Simulation summary

The etch step (*N)Si(OH)3 + H2O(g) → *NH + Si(OH)4(g) (H2O breaking the last Si-N back bond, with a neighbouring group of the surface as the proton's relay; once the site has reacted with 2 H2O) on amorphous Si<sub>3</sub>N<sub>4</sub> with NH<sub>2</sub> and NH surface densities of 4.3 and 4.3 nm⁻² (at the Si that starts bonded to O at 1.63, O at 1.64, O at 1.64 and N at 1.71 Å, whose 1.71 Å bond breaks, 1.16 nm² cell) was studied in HSE06-D3(BJ)//r²SCAN+rVV10 (remark: not checked against measurements; one patch of a glass that a learned potential made; one site of one small amorphous model; the surface is metastable, as it has a lower form), where its adsorption energy of the pre-reaction complex (negative if exothermic) equals -0.61 eV and its E(separated products) − E(separated reactants) at the best site found equals 0.66 eV. Within HSE06 on r²SCAN geometries, an O atom (bonded to 2 In and 1 Zn; 2.88 Å from the defect) at an O vacancy holding two H (charge 0; as two H on metals; the missing O was bonded to 4 In; nearest metals In at 2.1 Å, In at 2.2 Å, In at 2.3 Å, In at 2.4 Å and Ga at 3.2 Å) in amorphous In-Ga-Zn-O (In:Ga:Zn = 4:1:1) (remark: such values missed their lab check; a learned potential made the glass) is found to have a ¹⁷O quadrupolar coupling constant C_Q of 4.15 MHz. Within r²SCAN+rVV10//rev-vdW-DF2, the MoF<sub>6</sub> + SiH<sub>3</sub> → MoF<sub>5</sub> + SiH<sub>3</sub>F reaction with all species adsorbed on Si-terminated Mo<sub>5</sub>Si<sub>3</sub>(110) (remark: this method puts whole depositions too far uphill) is found to have a surface reaction energy ΔE, each adsorbate in its own cell of -1.10 eV. Within LAK on r²SCAN geometries, an O atom (bonded to 3 Ga; to 2 Ga without the defect; 3.86 Å from the defect) at interstitial H (charge -1; as H on metal; nearest metals Ga at 1.7 Å, In at 2.1 Å, Zn at 3.5 Å, Ga at 3.6 Å and Ga at 3.8 Å) in amorphous In-Ga-Zn oxide (In:Ga:Zn = 1:2:1) (remark: such values missed their lab check; a learned potential made the glass; usually not the lowest form at this charge; includes a lasting rearrangement of the glass) is found to have a ¹⁷O quadrupolar coupling constant C_Q of 5.28 MHz. Within transition-state theory on rev-vdW-DF2//r²SCAN+rVV10, the etch step (*Ge)Ge(OH)3 + H2O(g) → *GeH + Ge(OH)4(g) (H2O breaking the last Ge-Ge back bond; once the site has reacted with 2 H2O) on H-Ge(100) surface (2×1, 1 H on each dimer atom) (1.28 nm² cell) (remark: r2SCAN+rVV10 missed its lab check on barriers) is found to have a log base 10 of the number of barrier crossings per second per open site from the gas at 25 °C and 1 Torr of -17.9, a log base 10 of the number of barrier crossings per second per open site from the gas at 250 °C and 1 Torr of -9.4, a log base 10 of the number of barrier crossings per second per open site from the gas at 600 °C and 1 Torr of -4.8, a base-10 logarithm of the first-order rate constant in s⁻¹ for reaction of the adsorbed reactant at 25 °C of -14.4, a base-10 logarithm of the first-order rate constant in s⁻¹ for reaction of the adsorbed reactant at 250 °C of -3.2 and a base-10 logarithm of the first-order rate constant in s⁻¹ for reaction of the adsorbed reactant at 600 °C of 2.7. Within binary-encounter-Bethe (BEB) theory on G0W0 levels//ωB97X-D3(BJ), gaseous GeMe3Cl (name: chlorotrimethylgermane) (remark: not checked against measurements) is found to have a total electron ionization cross section at 12 eV of 0.388 Å², a total electron ionization cross section at 15 eV of 2.21 Å², a total electron ionization cross section at 20 eV of 6.34 Å², a total electron ionization cross section at 30 eV of 11.9 Å², a total electron ionization cross section at 50 eV of 16.1 Å² and a total electron ionization cross section at 70 eV of 16.7 Å². aqueous-phase rupture of the Si–H bond of SiH<sub>3</sub>-H by the HF<sub>2</sub>⁻ anion, with the NH<sub>4</sub>⁺ cation (3 further explicit waters, etchant at 1 mol/L, its parts already together, associative path) was studied in ωB97M-V/SMD//B3LYP-D4 (remark: this method missed its lab check), where its ΔE<sub>elec</sub> of the reactant complex vs. separated reactants equals -14.4 kJ/mol, its E<sub>elec</sub> rel. to isolated reactants (TS1, Si-F formation, 2 × H transfer) equals 28.5 kJ/mol, its adduct-intermediate electronic energy measured from the reactants at infinite separation equals 18.2 kJ/mol, its electronic energy change from the separated reactants to the second transition state, in which the Si–H bond is cleaved and H is transferred equals 30.6 kJ/mol and its electronic energy of the product complex relative to the isolated reactants equals -91.2 kJ/mol. Within LC-ωPBE-D3(BJ)/SMD//B3LYP-D4, the aqueous-phase reaction between Si(CH<sub>3</sub>)<sub>3</sub>(NHSiF<sub>3</sub>) and H<sub>2</sub>O forming Si(CH<sub>3</sub>)<sub>3</sub>(NH<sub>2</sub>) and SiF<sub>3</sub>(OH) (undissociated molecules at 1 mol/L in pure water, no explicit solvent) (remark: checked against only a few measurements) is found to have a reaction free energy at 25 °C of -13.1 kJ/mol. A surface Hf atom (bonded to 6 O, and to O of the adsorbate; 1.6 Å below the adsorbate-free surface's top heavy atom) beside reacted W(CO)6 (turned into C6H2NO6W (with NH2 from the slab, on Hf)) on monoclinic HfO<sub>2</sub>(001) after amination, with bridge-bonded NH<sub>2</sub> at 3.8 nm⁻² and bridge-bonded OH at 3.8 nm⁻² (coverage 0.95 per nm²) was studied in r²SCAN+rVV10 (remark: the surface is metastable, as it has a lower form; other products may be lower), where its distance from Hf to its nearest bonded O neighbour equals 2.01 Å, its longest Hf–O bond length equals 2.23 Å and its d(Hf–O_ads) equals 2.27 Å. Within LDA on PBEsol geometries, O atoms randomly occupying interstitial sites in trimolybdenum silicide (Mo<sub>3</sub>Si) (Pm-3n) (3.1 per 100 lattice sites) (remark: the interstitials may not be on their most stable site) is found to have a DOS at E<sub>F</sub> of 0.48 states/(eV atom). the reactant complex of the gas-phase oxygen transfer Mo(EtCp)2 + N2O → MoO(EtCp)2 + N2 (triplet) was studied in r²SCAN-D4//ωB97X-D3(BJ) (remark: not checked against measurements), where its ΔH_298 with respect to the isolated reactants equals -7.8 kJ/mol. Ca on Al's site next to Sc on Al's site in wurtzite AlN (P63mc) (charge 0, spin 1/2, about C1 symmetry, nucleus: N with 4 Al at 1.86 to 1.90 Å, 2.79 Å from the atom with the most spin) was studied in HSE06, where its ¹⁴N HFC principal value A<sub>ii</sub> (lowest in magnitude) equals 0.44 MHz, its intermediate-magnitude principal value of the ¹⁴N hyperfine tensor equals 0.46 MHz, its principal ¹⁴N hyperfine coupling constant of largest magnitude equals 9.93 MHz and its core polarisation term of the ¹⁴N isotropic HFCC equals -3.00 MHz. A potassium-for-gallium substitution (K<sub>Ga</sub>) in β-gallium sesquioxide (C2/m) (charge +1, spin 3/2, on the Ga site with 4 O at a mean 1.84 Å, about C1 symmetry, nucleus: O with 3 Ga at 1.86 to 1.99 Å, 5.31 Å from the atom with the most spin) was studied in r²SCAN on HSE06 geometries (remark: a lower, rearranged state exists), where its ¹⁷O nuclear quadrupole coupling e²Qq/h equals 2.54 MHz and its integrated spin magnetization in the atom's Voronoi volume equals 0.314 electrons. Within r²SCAN + one-dimensional multiphonon theory with HSE06 coupling, a molybdenum-for-cadmium substitution (Mo<sub>Cd</sub>) in sphalerite-type cadmium(II) telluride (net spin 3 μB at charge +1 and 4 μB at charge 0) (remark: from an extrapolated curve; other routes probably dominate; such values missed their lab check badly, and real capture can be far faster) is found to have an electron-capture cross section of the +1 charge state at 300 K, direct multiphonon process of 2.1e-19 cm². Within HSE06-D3(BJ) on r²SCAN+rVV10 geometries, one H2O molecule on free-standing monolayer h-BN with a triangular 16-atom hole (ten B and six N) whose 12 rim atoms are replaced by O (the relaxed defect's two sides differ, and one is called the upper, at the transition state for passing through) is found to have a theoretical E<sub>gap</sub>(Γ) for a sheet supercell of 112 atoms of 5.79 eV. Within PBEsol ΔSCF on r²SCAN+rVV10 geometries, a C atom (bonded to O and Co; one of 2 alike) of intact adsorbed dicobalt hexacarbonyl tert-butylacetylene on bare Cu(111) (coverage 0.67 per nm²) (remark: its lab check passed, but had no case like this; partly dissociated, with a bond stretched by over 18%) is found to have an E<sub>B</sub>(C 1s) (E<sub>F</sub> = 0, calibrated to one experimental line) of 286.15 eV.